First-principles data

With DFT-HSE06, we obtain for a neutral O self-interstitial (Oᵢ) in LaBSiO₅ stillwellite (P3₁) (supercell of 24 atoms) a displacement d_max of the most displaced host atom of 0.770 angstrom.

Calculations on the ordered Ba₀.₂₅Sr₀.₇₅S(110) surface (P4/mmm) (film thickness 12.2 Å) with PET-MAD-S 1.6+D3(BJ) (machine-learned potential) yield an E_surf of 0.5 J/m².

Calculations on the (001) surface of La2PtN2 (I4/mmm) (12.6 Å film) with DFT-HSE06 yield a calculated direct band gap of 0.494 eV.

Calculations on a (010)-oriented film of MnIr₅ (thickness ~11 Å, Pt replacing the outermost Ir atoms) with DFT-PBEsol yield a workfunction of 5.4 eV.

With PET-OMat-S (machine-learned potential), we obtain for ZrNi5Al4 (P4/mmm) a min. optical phonon freq. at Γ (imag. as negative) of 81.46 1/cm.

With r2SCAN+rVV10, we obtain for a Sn dopant on an In site (SnIn) in Sr₂AuIn₆ (P3̄m1) (1 out of 36) a density of states N(E) averaged over approximately E_F ± 0.4 eV of 0.464 states/eV per atom.

With DFT-r2SCAN, we obtain for In₅AlN₅As (P3m1) a unit-cell parameter a of 3.543 angstrom and a unit-cell edge length c of 18.09 angstrom.

Calculations on a Hg dopant on an In site (Hg_In) in V₄InC₂Sb (P6̄m2) (1 out of 4) with DFT-r2SCAN yield a unit-cell parameter a of 3.115 angstrom, a unit-cell edge length c of 12.81 angstrom, an average distance from the dopant site to its 12 nearest neighbors of 3.024 angstrom and a change in average atomic volume of -0.151 %.

With PET-OMat-S (machine-learned potential), we obtain for the Ba₃Ga₂(110) surface (C2/c) (film thickness 12.3 Å) an E_surf of 0.2 J/m².

With r2SCAN+SOC, we obtain for a neutral vacant Ag site (VAg) (site 5 of 7) in AuAg₁₄Bi (Amm2) (supercell of 32 atoms) a density of states N(E) averaged over approximately E_F ± 0.4 eV of 0.291 states/eV per atom.

Calculations on a (11-20) film of Ga4AlN2P3 (about 7 Å thick (on the ordered crystal's own axes)) with DFT-r2SCAN yield an ionisation energy of 5.6 eV.

Calculations on GaAl₂As₃ (Pm) with DFT-r2SCAN yield a unit-cell parameter a of 6.946 angstrom, a b-axis lattice constant of 4.015 angstrom and a unit-cell edge length c of 9.825 angstrom.

Calculations on ordered Hg₀.₈Zn₀.₂Se₀.₄Te₀.₆ (R3m) with DFT-PBEsol yield an atomic volume of 31 Å³/atom.

With DFT-HSE06, we obtain for BaCa₃Pd (Pm3̄m) a density of states N(E) averaged over approximately E_F ± 0.4 eV of 0.749 states/eV per atom.

Calculations on the Heusler ScNi₂Ga(110) surface (film thickness 4.2 Å) with BEEF-vdW yield a calculated band gap E_g of 0.0 eV.

Calculations on a Hf dopant on a Ta site (HfTa) in ordered Ta₀.₅Nb₀.₅W₃ (P4/mmm) (1 out of 4) with DFT-PBEsol yield an energy of substitution of 0.4 eV.

With r2SCAN+D3(BJ)+SOC, we obtain for PtPdAgGa (P4mm) an E_f of -0.4 eV per atom.

Calculations on Sr₂CaAl₉ (R3̄m) with DFT-PBEsol yield a density of states N(E) averaged over approximately E_F ± 0.4 eV of 0.412 states/eV per atom.

With PET-OMat-S (machine-learned potential), we obtain for the Sc₂Mo₂C₃(001) surface (C2/m) (film thickness 5.2 Å) an E_surf of 1.8 J/m².

Calculations on a neutral Pb vacancy (site 1 of 3) in Pb4SeTe3 (Pmmm) (32-atom cell) with DFT-r2SCAN yield a mean radial shift ⟨Δr⟩ of the defect's first neighbours (negative if inward) of 0.053 angstrom and a displacement d_max of the most displaced host atom of 0.247 angstrom.

With BLYP+D3, we obtain for ordered Na₀.₅Li₀.₅O (Cmcm) (remark: doubtful: it includes the strain energy of another functional's geometry) a mixing enthalpy with respect to P63/mmc LiO and P63/mmc NaO of 99.26 meV atom⁻¹.

With N12, we obtain for a Ca dopant on an Y site (CaY) in M'-YTaO₄ (1 out of 4) (remark: doubtful: it includes the strain energy of another functional's geometry) an energy of substitution of 4.2 eV.

With r2SCAN+rVV10, we obtain for Mn2Ga2Se5 (P-3m1) (remark: not the ground state) a magnetization M of 1.1 μ_B/atom.

Calculations on a Se dopant on a Te site (SeTe) in TaSiTe (P4/nmm) (1 out of 8) with optB88-vdW yield a density of states N(E) averaged over approximately E_F ± 0.4 eV of 0.431 states/eV per atom.

Calculations on the antifluorite Mg₂C(110) surface (film thickness 3.8 Å) with DFT-r2SCAN (remark: doubtful) yield a workfunction of 3.5 eV.

With DFT-r2SCAN, we obtain for the Mn₂Co₄Ga₂C(101) surface (I4/mmm) (film thickness 12.6 Å) (remark: doubtful) an E_surf of 2.0 J/m².

Calculations on an As dopant on a Pd site (AsPd) in MnP-type PdSi (1 out of 16) with PET-MAD-S 1.6 (machine-learned potential) yield an energy of substitution of 2.9 eV.

With DFT-HSE06, we obtain for the ZrGe(001) surface (Pnma) (film thickness 5.4 Å) a calculated band gap E_g of 0.0 eV. In the lab, bulk ZrGe (Pnma) shows a band gap of 0 eV (metallic, no gap).

With DFT-PBEsol, we obtain for the ordered Ba₀.₅Sr₀.₅F(112̄0) surface (R3̄m) (film thickness 8.8 Å) a workfunction of 2.2 eV.

With DFT-PBEsol, we obtain for a (110) film of ZrO2 (about 7 Å thick) an ionisation energy of 5.8 eV.

Calculations on the BaMgCu₂(112̄0) surface (R3̄m) (film thickness 9.0 Å) with DFT (LDA) (remark: doubtful: it includes the strain energy of another functional's geometry) yield an E_surf of 0.8 J/m².

Calculations on Lu2MoO6 (I-42m) with DFT-PBEsol yield a calculated maximum bandgap in the neighbourhood of the Fermi energy of 3.329 eV and a calculated occupied-unoccupied gap of 3.329 eV.